| Crystal | Case | Functional | Remark | Result |
|---|---|---|---|---|
| interstitial Si near the interface of HfO2/SiO2 on Si(001) | 0.4 Å into the amorphous SiO2 from interface 2, the first interface of SiO2 with HfO2, bonded to 3 O + 1 Si at charge +2, bonded to 3 O + 1 Si at charge 0 | DFT-HSE06 | one site in one model; one charge is only metastable; includes a wider rearrangement of the stack; not converged with the cell's size; this method missed its lab check | (+2/0) charge transition level above the Si VBM 1.49 eV; trap depth below the Si conduction band, +2/0 transition -0.36 eV; Et − Ev (+2/0), a-SiO2 5.02 eV; conduction band minimum of amorphous SiO2 minus the (+2/0) charge transition level 2.45 eV; Et − Ev (+2/0), a-HfO2 4.69 eV; conduction band minimum of amorphous HfO2 minus the (+2/0) charge transition level 0.87 eV |
| O interstitial close to the Si(001)/SiO2 interface | 0.4 Å into the Si from interface 1, bonded to 2 Si at charge +2, bonded to 2 Si at charge -2 | DFT-HSE06 | one site in one model; one charge is only metastable; includes a wider rearrangement of the stack; its rebonding leaves an atom further out short of a bond; this method missed its lab check | (-1/-2) charge transition level above the Si VBM 1.29 eV; trap depth below the Si conduction band, -1/-2 transition -0.16 eV; Et − Ev (-1/-2), a-SiO2 4.89 eV; conduction band minimum of amorphous SiO2 minus the (-1/-2) charge transition level 2.59 eV |